Computed values

monoclinic NbOBr₂Cl (C2, monoclinic) was studied in r2SCAN+rVV10, where its bulk modulus K equals 19 GPa.
Within r2SCAN, rhombohedral BiSc(BO₃)₂ (R3̄, rhombohedral) is found to have a bulk modulus K of 151 GPa.
tetragonal WMo₈ (I4/mmm, tetragonal) was studied in r2SCAN, where its bulk modulus K equals 279 GPa.
Within r2SCAN+rVV10, triclinic C₂₂H₁₄N₄O₄ (P1̄, triclinic) is found to have a bulk modulus K of 15 GPa.